Calculated properties

Q: What does GGA-PBE give for Nb₂O₅ in No. 10 (remark: doubtful: it includes the strain energy of another functional's geometry)?
A: The total-energy difference E − E_I4/mmm is -81.05 meV per atom.

Task: estimate the GGA-PBEsol result for AgIn₂ in No. 140 (remark: doubtful: it includes the strain energy of another functional's geometry).
Answer: total-energy difference E − E_I4/mmm 65.58 meV per atom

Q: What does WC give for AgNaO in No. 216?
A: The total-energy difference E − E_I4/mmm is 271.2 meV per atom.

Task: estimate the rSCAN result for BaO2 in Fm-3m (remark: doubtful: it includes the strain energy of another functional's geometry).
Answer: total-energy difference E − E_I4/mmm 1006 meV per atom

Task: estimate the WC result for monoclinic C₂Ca-II (remark: doubtful: it includes the strain energy of another functional's geometry).
Answer: total-energy difference E − E_I4/mmm -1.68 meV per atom

Q: What does GGA-PBE give for fluorite-type O₂Si?
A: The total-energy difference E − E_I4/mmm is 1208 meV per atom.

Q: What does revPBE give for O₂Sr in No. 141?
A: The total-energy difference E − E_I4/mmm is 737.6 meV per atom.

Q: What does MACE-MPA-0+D3(BJ) (machine-learned potential) give for O₅Ta₂ in No. 55 (remark: doubtful: it relaxed to a cell whose proportions differ from the given one's by over 8%)?
A: The total-energy difference E − E_I4/mmm is -65.61 meV per atom.

Task: estimate the r²SCAN result for CuORb in No. 139 (initial space group I4/m).
Answer: total-energy difference E − E_I4/mmm 0.00 meV per atom

Task: estimate the r²SCAN result for H in No. 65 (remark: doubtful: it includes the strain energy of another functional's geometry).
Answer: total-energy difference E − E_I4/mmm 5.68 meV per atom

Q: What does MACE-MPA-0 (machine-learned potential) give for AgCsO in No. 139 (initial space group I4/m)?
A: The total-energy difference E − E_I4/mmm is 0.00 meV per atom.

Q: What does GGA-PBE give for Se₅V₂ in No. 65 (remark: doubtful: it includes the strain energy of another functional's geometry)?
A: The total-energy difference E − E_I4/mmm is -85.98 meV per atom.